Computed values

1. decomposition of SiCl$_{4}$* to SiCl$_{3}$* + Cl* on Co/Si-terminated CoSi(100) preloaded with 6.8 Cl/nm², 1.17 nm² cell: rev-vdW-DF2 (remark: this method missed its lab check on clean surfaces' barriers; the surface itself rearranges; the layer rearranges into a higher form than its reference, and a lower one may exist; DFT didn't follow the whole path) E$_{a}$ from the adsorbed reactant 1.79 eV, apparent activation energy relative to the gas-phase reactant 1.43 eV
2. c-boron nitride, B on the N site, charge +1, spin 1/2, about Cs symmetry, nucleus: B with 3 N at 1.52 to 1.58 Å and 1 B at 1.61 Å, 1.61 Å from the atom with the most spin, mean of 2 alike: HSE06 (remark: the ground state is unsure; in a test radical the isotropic part was over 25% off the all-electron value) isotropic ¹¹B hyperfine coupling constant 9.57 MHz, ¹¹B anisotropic hyperfine constant b (A∥ = a + 2b) 6.16 MHz
3. Ce_Zn-doped MgZnO$_{2}$ (Pmc21) at 6.25% site fraction, 1.3×10²¹ Ce/cm³, ordered alloy, periodic array of neutral dopants, at the undoped r2SCAN lattice, no spin-orbit coupling: r2SCAN (remark: not checked against measurements; dopant states pin the Fermi level, so the carrier count is an estimate) mean energy of the lowest majority-spin Ce f level in the conduction band (above the valence band edge) 3.33 eV, bottom of the lowest majority-spin Ce f level in the conduction band (above the valence band edge) 3.29 eV, top of the lowest majority-spin Ce f level in the conduction band (above the valence band edge) 3.41 eV, filling of the lowest majority-spin Ce f level in the conduction band 100 %, share on Ce of the lowest majority-spin Ce f level in the conduction band 88 %
4. low-density amorphous InGaZnO$_{4}$ (4.75 g/cm³), O atom (neighbours Zn at 1.84 Å (which has 3 O), Ga at 1.86 Å (4 O), Zn at 2.00 Å (4 O)), defect-free, quenched sample 8, 1 eV broadening, energy scale calibrated to ZnO's measured peak: r2SCAN with half a core hole (remark: not checked against measurements; a learned potential made the glass) O K-edge absorption cross section at the 1st of 3 peaks 0.99 Mb, peak absorption cross section at the oxygen K edge (2nd peak out of 3) 1.10 Mb, σ$_{peak}$ (O K-edge XAS, peak 3 of 3) 0.45 Mb
5. monoclinic HfO2 [P21/c], interstitial Fe, net spin 2 μB at charge 0 and 1 μB at charge -1: HISS mass-weighted displacement ΔQ between charge states 0 and -1 2.99 amu^½ Å, largest single-atom relaxation between charge states 0 and -1 0.21 Å
6. the reaction HI* → H* + I* on Si-terminated NbSi2(10-12) precovered with 5.2 I per nm², 1.53 nm² cell: r2SCAN+rVV10//rev-vdW-DF2 (remark: the same calculation in rev-vdW-DF2 missed its lab check on clean surfaces' barriers; the surface itself rearranges; any barrier to entering the layer is left out; the saddle is mainly another motion than the bond's breaking) apparent activation energy relative to the gas-phase reactant -0.37 eV
7. AlH3(N(CH3)3) adsorbed on Al-terminated Al3Ta(110) precovered with 5.7 I per nm², 1.4 nm² cell: r2SCAN+rVV10//rev-vdW-DF2 (remark: the same calculation in rev-vdW-DF2 missed its lab check on clean surfaces; the layer rearranges into a higher form than its reference, and a lower one may exist; an adsorbed state may be short-lived) adsorption energy E$_{ads}$ (negative = bound) -1.77 eV
8. amorphous indium gallium zinc oxide with an atomic ratio of In:Ga:Zn = 5:1:3, O atom (bonded to 1 In and 2 Zn at 1.90 to 2.05 Å), defect-free, quenched sample 5: r2SCAN (remark: such values missed their lab check; a learned potential made the glass) NQCC C_Q for ¹⁷O 4.47 MHz, η (EFG) 0.35
9. Ir(111) (clean surface), ordered monolayer of the phosphonic acid C6H7O3P (R-PO(OH)2 → RPO3H* + ½ H2, R = phenyl), 5.24 molecules per nm², 2 per cell: rev-vdW-DF2 (remark: this kind of calculation missed its lab check; such changes were mostly too negative) ΔΦ -3.18 eV
10. amorphous In-Zn-O with In:Zn = 2:1, O atom (neighbours In at 2.03 Å (which has 5 O), In at 2.15 Å (6 O), In at 2.18 Å (6 O)), defect-free, quenched sample 5, 1 eV broadening, energy scale calibrated to ZnO's measured peak: r2SCAN with a full core hole (remark: such values missed their lab check; a learned potential made the glass) O K-edge absorption threshold (taken at a cross-section of 0.25 Mb) 531.03 eV, O K-edge XAS intensity-weighted average energy (IWAE, 528–548 eV) 538.50 eV, position of the 1st of 4 absorption peaks at the O K edge 533.2 eV, O K-edge XAS peak position (peak 2 of 4) 537.3 eV, O K-edge XANES peak position (peak 3 of 4) 540.0 eV, O K-edge XAS peak position (4th of 4 peaks) 546.6 eV
11. a free-standing (110) film of 6 cation layers cut from rutile (P42/mnm) TiO2, 2×1 cell, bare, doped with 2 N for O and 1 O vacancy per 38 Å² cell, dopants in the second cation layer: LDA on r2SCAN+rVV10 geometries (remark: the same calculation in r2SCAN+rVV10 missed its lab check) segregation energy relative to the middle of the film (negative if favorable) 0.043 eV per N
12. *CH$_{3}$NHCH$_{2}$CH$_{2}$N(CH$_{3}$)CH$_{3}$ → *CH$_{3}$N(CH$_{3}$)CH$_{2}$CH$_{2}$NCH$_{3}$ + *H on NiAl(100) (Al-terminated): r2SCAN+rVV10//rev-vdW-DF2 (remark: the same calculation in rev-vdW-DF2 missed its lab check) E$_{a}$ from the adsorbed reactant 0.80 eV, apparent activation energy relative to the gas-phase reactant -1.43 eV
13. tetraboron carbide (B$_{4}$C) [Cm, No. 8], interstitial Mn atom: r2SCAN net atomic charge of Mn from Bader analysis, defect charge state +2 1.08 e, net atomic charge of Mn from Bader analysis, defect charge state +1 0.81 e, net atomic charge of Mn from Bader analysis, defect charge state 0 0.60 e, net atomic charge of Mn from Bader analysis, defect charge state -1 0.61 e, net atomic charge of Mn from Bader analysis, defect charge state -2 0.50 e
14. reaction Al(iPr-amd)(C2H5)* → Al(C2H5)* + iPr-amd* on Al/Cu-terminated θ-CuAl2(101), iPr-amd: N,N'-diisopropylacetamidinate: harmonic transition-state theory on r2SCAN+rVV10//rev-vdW-DF2 (remark: the same calculation in rev-vdW-DF2 missed its lab check on barriers; a much lower path may exist; DFT didn't follow the whole path) base-10 logarithm of the forward reaction rate constant in s⁻¹ at 200 °C -3.0, base-10 logarithm of the forward reaction rate constant in s⁻¹ at 300 °C -0.3, base-10 logarithm of the forward reaction rate constant in s⁻¹ at 400 °C 1.6, log10 of the backward rate constant in site⁻¹ s⁻¹ at 300 °C and unit coverages 2.0
15. a shorted capacitor of wurtzite Al0.67Sc0.33N (0001) on Pt(111) and under Nb-ended NbN(111), 8 cation planes thick, ordered alloy with zigzag chains of the rarer cation, fcc Pt and rock-salt NbN strained to fit the film, abrupt single-domain model, polarized away from the top interface: TASK on r2SCAN+rVV10 geometries (remark: the same calculation in HSE06 missed its lab check; the top electrode is strained by up to 5.0%) electron SBH at the interface on the tail side of the polarization vector 1.54 eV, electron injection barrier at the electrode to which the polarization points 2.75 eV, hole Schottky barrier height with polarization pointing away from the interface 2.47 eV, hole Schottky barrier height with polarization pointing toward the interface 1.26 eV
16. bare AlN(10-10), surface N atom (bonded to 3 Al, and to Si of the adsorbate; 0.1 Å above the adsorbate-free surface's top heavy atom) beside the adsorbed product of the step SiH3(NiPr2) → SiH3* + NiPr2*, coverage 1.08 per nm²: PBEsol ΔSCF on r2SCAN+rVV10 geometries (remark: its lab check passed, but had no case like this; the product may have lower forms) N 1s core-level binding energy (CLBE, from the surface's pre-adsorption vacuum level, aligned to one measured peak) 402.31 eV, ΔE$_{B}$(N 1s) relative to the substrate line 0.95 eV
17. α-dibismuth triselenide, Sb incorporated on the Bi sublattice: r2SCAN+rVV10 with HSE06 band edges (remark: this method missed its lab check) sole stable charge state 0.00 e
18. N(CH$_{3}$)$_{2}$* dissociation to CH$_{3}$NCH$_{2}$* + H* at the (111) surface of platinum: r2SCAN+rVV10//rev-vdW-DF2 (remark: the same calculation in rev-vdW-DF2 missed its lab check) E$_{a}$ from the adsorbed reactant 0.45 eV
19. the reaction N2O* → N2* + O* on Rh(111) precovered with 2.5 Me-amd per nm², 1.57 nm² cell, Me-amd: N,N'-dimethylacetamidinate: optB88-vdW//rev-vdW-DF2 (remark: the same calculation in rev-vdW-DF2 missed its lab check on clean surfaces' barriers) E$_{a}$ from the adsorbed reactant 0.03 eV, E$_{a}$,rev (from separately adsorbed products) 2.42 eV, apparent activation energy relative to the gas-phase reactant -0.96 eV
20. amorphous In-Ga-O with In:Ga = 3:1, O atom (bonded to 3 In; 2.64 Å from the defect) at interstitial H (charge +1; as a hydroxyl; nearest metals Ga at 2.5 Å, In at 2.6 Å, In at 2.9 Å, In at 3.0 Å and In at 3.1 Å): HSE06 on r2SCAN geometries (remark: such values missed their lab check; a learned potential made the glass) NQCC C_Q for ¹⁷O 6.70 MHz
21. silicon dangling bond bonded to three N with P substituted for the silicon atom, near the interface of Si$_{3}$N$_{4}$ on the polar faces of GaN, 5.1 Å into the amorphous Si3N4 from interface 2, the N face, (000-1), of GaN against Si3N4: TASK (remark: one site in one model; a metastable level in HSE06; the glass itself may hold the carrier; the same calculation in HSE06 missed its lab check) ε(+1/0) − E$_{VBM}$, GaN 0.61 eV
22. 4H-SiC [P63mc], F on C's site next to vanadium (V, which isn't a vacancy) on Si's site, 4H polytype, charge 0, spin 1, on the hexagonal site of Si and the quasi-cubic site of C, about Cs symmetry, nucleus: Si with 4 C at 1.85 to 1.91 Å, 3.07 Å from the atom with the most spin, mean of 2 alike: DD-PBE0 on HSE06 geometries integrated spin magnetization in the atom's Voronoi volume 0.010 electrons
23. phenol adsorbed on bare monoclinic ZrO2(-111), coverage 0.75 per nm², intact: r2SCAN+rVV10 (remark: at best metastable, as a reacted form is lower in r2SCAN+rVV10) adsorbate charge state from Bader charge analysis (net charge, electron gain negative) 0.01 e, vacuum level shift ΔE$_{vac}$ due to adsorption -0.29 eV
24. adsorbate-free Al (111) facet, Cl atom (bonded to W, and to Al of the surface; one of 4 alike) of intact adsorbed WCl5, coverage 0.91 per nm²: r2SCAN ΔSCF on r2SCAN+rVV10 geometries (remark: its lab check passed, but had no case like this; may be in another magnetic state) E$_{B}$(Cl 2p3/2) (E$_{F}$ = 0, calibrated to one experimental line) 198.29 eV